With PBEsol on HSE06 geometries, we obtain for a silicon–nitrogen divacancy (V_Si–V_N) in sinoite (disilicon dinitride oxide) (charge +1, spin 1, about C1 symmetry, nucleus: Si with 1 O at 1.62 Å and 3 N at 1.72 to 1.74 Å, 1.72 Å from the atom with the most spin, mean of 2 alike) (remark: the isotropic part lacks core polarization) an A_iso(²⁹Si) of 14.1 MHz and an axial spin-dipolar term b of the ²⁹Si A-tensor (A∥ = a_iso + 2b) of -0.35 MHz. With HSE06, we obtain for Mg on Si's site in beta-Si3N4 in P63/m (charge -1, spin 1/2, about Cs symmetry, nucleus: Si with 4 N at 1.73 to 1.74 Å, 3.34 Å from the atom with the most spin, mean of 4 alike) (remark: the isotropic part lacks core polarization) an A_iso(²⁹Si) of 3.35 MHz and an axial spin-dipolar term b of the ²⁹Si A-tensor (A∥ = a_iso + 2b) of -0.54 MHz. With PBEsol on HSE06 geometries, we obtain for the vacancy–oxygen complex (V_Si–O_C) in 3C-silicon carbide in F-43m, cubic (3C polytype, charge -1, spin 1/2, about Cs symmetry, nucleus: Si with 4 C at 1.88 to 1.89 Å, 4.63 Å from the atom with the most spin, mean of 2 alike) (remark: not a gapped ground state in this method; the isotropic part lacks core polarization) an A_iso(²⁹Si) of -5.26 MHz and an axial spin-dipolar term b of the ²⁹Si A-tensor (A∥ = a_iso + 2b) of -1.17 MHz. Calculations on the germanium–boron complex (Ge_Si–B_Si) in low quartz (silica) (charge 0, spin 1/2, about C1 symmetry, nucleus: Si with 4 O at 1.61 to 1.62 Å, 3.33 Å from the atom with the most spin) with HSE06 (remark: the isotropic part lacks core polarization) yield an A_iso(²⁹Si) of 0.08 MHz and an axial spin-dipolar term b of the ²⁹Si A-tensor (A∥ = a_iso + 2b) of -0.39 MHz. Calculations on an indium-vacancy complex (V_Si–In_Si) in silicon (charge 0, spin 1/2, about C2h symmetry, nucleus: Si with 4 Si at 2.36 to 2.38 Å, 3.93 Å from the atom with the most spin, mean of 2 alike) with DD-PBE0 on HSE06 geometries (remark: sensitive to the k-mesh; the isotropic part lacks core polarization) yield an A_iso(²⁹Si) of -9.72 MHz and an axial spin-dipolar term b of the ²⁹Si A-tensor (A∥ = a_iso + 2b) of -1.88 MHz. With HSE06, we obtain for a vacancy of Si in zinc-blende SiGe in F-43m (an ordered alloy, charge +1, spin 1/2, about C3v symmetry, nucleus: Si with 4 Ge at 2.40 to 2.41 Å, 6.11 Å from the atom with the most spin, mean of 3 alike) (remark: sensitive to the k-mesh; the isotropic part lacks core polarization) an A_iso(²⁹Si) of -10.5 MHz and an axial spin-dipolar term b of the ²⁹Si A-tensor (A∥ = a_iso + 2b) of -2.24 MHz. Calculations on the hydrogen–vacancy complex (H_i–V_O) in hafnon (hafnium silicate) (charge 0, spin 1/2, about Cs symmetry, nucleus: Si with 4 O at 1.62 Å, 7.27 Å from the atom with the most spin) with HSE06 (remark: this charge is never the stable one; the isotropic part lacks core polarization) yield an A_iso(²⁹Si) of -14.6 MHz and an axial spin-dipolar term b of the ²⁹Si A-tensor (A∥ = a_iso + 2b) of -0.76 MHz.